amorphous ternary oxide containing gallium and zinc in a mole ratio of 5 to 1, Ga atom (with a share of the trapped electrons; neighbours O at 1.92, 1.93 and 1.99 Å; nearest metal Ga at 2.53 Å; 1.47 Å from the defect) at an O vacancy (charge 0; the missing O was bonded to 3 Ga; nearest metals Ga at 1.5 Å, Ga at 1.6 Å, Ga at 2.3 Å, Ga at 3.4 Å and Ga at 3.4 Å) | LAK ΔSCF on r2SCAN geometries (remark: not checked against measurements; a learned potential made the glass) | Ga 2p XPS binding energy shift vs. the mean over Ga atoms in the defect-free film: -0.48 eV
commensurately strained Al0.25Ga0.75N on (0001) GaN, Ga atom (bonded to 3 N at 1.95 to 2.00 Å; 1.9 Å from the defect's centre; 6.1 Å into the GaN from the interface at the Ga face (0001) of GaN) at an N vacancy (charge 0; spin moment 1 μB; 6.2 Å into the GaN from the interface at the N face (000-1) of GaN) in a stack | PBEsol ΔSCF on HSE06 geometries (remark: atoms' shifts narrowly missed their lab check; one small model of the interface; the alloy is an ordered stand-in; the mean of any spin-split line) | XPS binding-energy shift of Ga 2p from the same atom's defect-free value: -0.22 eV
amorphous indium gallium zinc oxide with an atomic ratio of In:Ga:Zn = 3:2:1, Ga atom (neighbours O at 1.82, 1.83 and 1.90 Å; H at 1.57 Å; nearest metal In at 3.19 Å; 1.57 Å from the defect) at an O vacancy holding one H (charge -1; as H on metal; the missing O was bonded to 1 In and 2 Ga; nearest metals Ga at 1.8 Å, In at 2.4 Å, Ga at 2.8 Å, In at 3.4 Å and Ga at 3.5 Å) | HSE06 ΔSCF on r2SCAN geometries (remark: not checked against measurements; a learned potential made the glass; it may ionize in a larger cell; metals trap two of the electrons, and in HSE06 such forms are almost never as stable as charge +1; without the cell's charged background, about 0.2 eV higher per unit of positive charge) | Ga 2p XPS binding energy shift vs. the mean over Ga atoms in the defect-free film: -0.35 eV
Al2O3-covered Al0.25Ga0.75N(0001), Ga atom (bonded to 3 N at 1.93 to 1.95 Å and 1 O at 1.94 Å; bonded to the added O; 1.6 Å into the Al0.25Ga0.75N from the interface at the N face (000-1) of Al0.25Ga0.75N) at an N dangling bond (backed by two Ga and one Al) with O in place of the N (charge 0; 1.2 Å into the Al0.25Ga0.75N from the interface at the N face (000-1) of Al0.25Ga0.75N) in a stack | r2SCAN ΔSCF on HSE06 geometries (remark: atoms' shifts narrowly missed their lab check; one small model of the interface; the glass has partly ordered) | ΔBE(Ga 2p) vs. the interior average of defect-free Al0.25Ga0.75N: 0.33 eV
amorphous indium gallium zinc oxide with an atomic ratio of In:Ga:Zn = 1:4:1, Ga atom (neighbours O at 1.82, 1.87 and 1.94 Å; H at 1.57 Å; nearest metal Ga at 3.14 Å; 1.57 Å from the defect) at an O vacancy holding two H (charge +2; as one H on metal and a hydroxyl; the missing O was bonded to 2 Ga and 1 Zn; nearest metals Ga at 1.9 Å, Ga at 2.2 Å, Zn at 2.6 Å, Ga at 3.0 Å and Ga at 3.6 Å) | r2SCAN ΔSCF (remark: not checked against measurements; a learned potential made the glass; without the cell's charged background, about 0.2 eV higher per unit of positive charge) | Ga 2p XPS binding energy shift vs. the mean over Ga atoms in the defect-free film: 0.44 eV
amorphous SiO2 on amorphous InGaZnO4, Ga atom (bonded to 3 O at 1.83 to 1.89 Å and 1 N at 1.91 Å; bonded to the added N; 2.7 Å into the amorphous InGaZnO4 from the interface) at an O vacancy with added N (charge 0; spin moment 1 μB; 1.3 Å into the amorphous InGaZnO4 from the interface) in a stack | r2SCAN ΔSCF on HSE06 geometries (remark: atoms' shifts narrowly missed their lab check; one small model of the interface; the mean of any spin-split line) | XPS binding-energy shift of Ga 2p from the same atom's defect-free value: -0.06 eV
amorphous ternary oxide containing indium and gallium in a mole ratio of 1 to 1, Ga atom (neighbours O at 1.86, 1.87, 2.00 and 2.03 Å; H at 1.65 Å; nearest metal In at 3.05 Å; 1.65 Å from the defect) at an O vacancy holding one H (charge +1; as H on metal; the missing O was bonded to 1 In and 2 Ga; nearest metals Ga at 1.9 Å, In at 2.2 Å, Ga at 2.4 Å, Ga at 2.9 Å and Ga at 3.5 Å) | LAK ΔSCF on r2SCAN geometries (remark: not checked against measurements; a learned potential made the glass; without the cell's charged background, about 0.2 eV higher per unit of positive charge) | Ga 2p XPS binding energy shift vs. the mean over Ga atoms in the defect-free film: 0.18 eV
amorphous SiO2 on β-Ga2O3(-201), Ga atom (bonded to 1 H at 1.60 Å and 3 O at 1.81 to 1.88 Å; bonded to the added H; 0.6 Å into the β-Ga2O3 from the interface) at interstitial H (charge -1; 1.1 Å into the β-Ga2O3 from the interface) in a stack | PBEsol ΔSCF on HSE06 geometries (remark: atoms' shifts narrowly missed their lab check; one small model of the interface; includes a wider rearrangement of the stack; a lower structure may be missing) | XPS binding-energy shift of Ga 2p from the same atom's defect-free value: -0.90 eV | initial-state part of the defect-induced Ga 2p BE shift (same atom, with vs. without the defect): -0.72 eV | final-state term of ΔEB(Ga 2p) relative to the same atom in the defect-free model: -0.18 eV
amorphous In-Ga oxide (In:Ga = 1:2), Ga atom (with a share of the trapped electrons; neighbours O at 1.82, 1.96 and 2.01 Å; nearest metal In at 2.64 Å; 1.63 Å from the defect) at an O vacancy (charge 0; the missing O was bonded to 2 In and 1 Ga; nearest metals Ga at 1.6 Å, In at 1.7 Å, In at 2.7 Å, In at 2.9 Å and Ga at 3.4 Å) | r2SCAN ΔSCF (remark: not checked against measurements; a learned potential made the glass) | Ga 2p XPS binding energy shift vs. the mean over Ga atoms in the defect-free film: -0.42 eV
GaN capped with SiO2 on its polar surfaces, Ga atom (bonded to 3 N at 1.86 to 1.91 Å; 1.3 Å from the defect's centre; 1.0 Å into the GaN from the interface at the Ga face (0001) of GaN) at a Ga dangling bond (backed by three N) with added Cl (charge +2; 0.1 Å into the amorphous SiO2 from the interface at the Ga face (0001) of GaN) in a stack | PBEsol ΔSCF on HSE06 geometries (remark: atoms' shifts narrowly missed their lab check; one small model of the interface; the passivant doesn't stay bonded at the defect; the defect has rebonded away from its first site) | XPS binding-energy shift of Ga 2p from the same atom's defect-free value: 2.12 eV | initial-state part of the defect-induced Ga 2p BE shift (same atom, with vs. without the defect): 2.17 eV | final-state term of ΔEB(Ga 2p) relative to the same atom in the defect-free model: -0.05 eV
amorphous indium gallium zinc oxide with an atomic ratio of In:Ga:Zn = 2:3:1, Ga atom (with a share of the trapped electrons; neighbours O at 1.89, 1.91 and 2.04 Å; nearest metal Zn at 2.62 Å; 1.51 Å from the defect) at an O vacancy (charge 0; the missing O was bonded to 2 Ga and 1 Zn; nearest metals Ga at 1.5 Å, Zn at 1.8 Å, In at 2.5 Å, Ga at 3.0 Å and Zn at 3.2 Å) | HSE06 ΔSCF on r2SCAN geometries (remark: not checked against measurements; a learned potential made the glass) | Ga 2p XPS binding energy shift vs. the mean over Ga atoms in the defect-free film: -0.76 eV
amorphous ternary oxide containing indium and gallium in a mole ratio of 1 to 5, Ga atom (with a share of the trapped electrons; neighbours O at 1.85, 1.91 and 1.92 Å; nearest metal Ga at 2.42 Å; 1.53 Å from the defect) at an O vacancy (charge 0; the missing O was bonded to 3 Ga; nearest metals Ga at 1.5 Å, Ga at 1.6 Å, Ga at 2.3 Å, In at 3.5 Å and Ga at 3.7 Å) | LAK ΔSCF on r2SCAN geometries (remark: not checked against measurements; a learned potential made the glass) | Ga 2p XPS binding energy shift vs. the mean over Ga atoms in the defect-free film: -0.18 eV
amorphous ternary oxide containing gallium and zinc in a mole ratio of 1 to 2, Ga atom (with a share of the trapped electrons; neighbours O at 1.89, 1.93 and 1.96 Å; nearest metal Ga at 2.52 Å; 1.64 Å from the defect) at an O vacancy with one H 2.8 Å away (charge -1; as H on metal; the missing O was bonded to 3 Ga; the metals nearest to the vacant site are Ga at 1.5 Å, Ga at 1.6 Å, Ga at 2.5 Å, Zn at 3.3 Å and Zn at 3.7 Å) | HSE06 ΔSCF on r2SCAN geometries (remark: not checked against measurements; a learned potential made the glass; metals trap two of the electrons, and in HSE06 such forms are almost never as stable as charge +1; without the cell's charged background, about 0.2 eV higher per unit of positive charge) | Ga 2p XPS binding energy shift vs. the mean over Ga atoms in the defect-free film: -0.15 eV
amorphous ternary oxide containing indium and gallium in a mole ratio of 3 to 1, nearest metal to an H on metal at an O vacancy holding one H (charge -1; with two electrons trapped on metals) | r2SCAN ΔSCF (remark: not checked against measurements; a learned potential made the glass; without the cell's charged background, about 0.2 eV higher per unit of positive charge; most sites may ionize in a larger cell; some sites aren't minima in HSE06; some sites include a lasting rearrangement of the glass; most sites are probably less stable than at charge +1) | Ga 2p ⟨ΔEb⟩ over 7 Ga sites (zero at the mean Ga binding energy of the film without defects): -0.05 eV | lowest Ga 2p binding energy shift among 7 Ga sites with respect to the Ga average in the defect-free film: -0.23 eV | highest Ga 2p core-level shift among 7 Ga sites, relative to the mean Ga 2p binding energy of the defect-free film: 0.16 eV
amorphous Ga-Zn oxide (Ga:Zn = 2:1), Ga atom (neighbours O at 1.88, 1.90, 1.97 and 2.01 Å; H at 1.65 Å; nearest metal Ga at 2.94 Å; 1.65 Å from the defect) at an O vacancy holding one H (charge +1; as H on metal; the missing O was bonded to 2 Ga and 1 Zn; nearest metals Zn at 1.7 Å, Ga at 1.8 Å, Ga at 3.1 Å, Ga at 3.3 Å and Ga at 3.3 Å) | r2SCAN ΔSCF (remark: not checked against measurements; a learned potential made the glass; without the cell's charged background, about 0.2 eV higher per unit of positive charge) | Ga 2p XPS binding energy shift vs. the mean over Ga atoms in the defect-free film: 0.05 eV
amorphous indium gallium zinc oxide with an atomic ratio of In:Ga:Zn = 1:1:2, metal with a share of the trapped electrons at an O vacancy holding one H (charge -1; with two electrons trapped on metals) | r2SCAN ΔSCF (remark: not checked against measurements; a learned potential made the glass; without the cell's charged background, about 0.2 eV higher per unit of positive charge; some sites may ionize in a larger cell; some sites include a lasting rearrangement of the glass; most sites are probably less stable than at charge +1) | Ga 2p ⟨ΔEb⟩ over 12 Ga sites (zero at the mean Ga binding energy of the film without defects): -0.61 eV | lowest Ga 2p binding energy shift among 12 Ga sites with respect to the Ga average in the defect-free film: -1.03 eV | highest Ga 2p core-level shift among 12 Ga sites, relative to the mean Ga 2p binding energy of the defect-free film: -0.15 eV | In 3d ⟨ΔEb⟩ over 23 In sites (zero at the mean In binding energy of the film without defects): -0.37 eV | lowest In 3d binding energy shift among 23 In sites with respect to the In average in the defect-free film: -0.81 eV | highest In 3d core-level shift among 23 In sites, relative to the mean In 3d binding energy of the defect-free film: 0.09 eV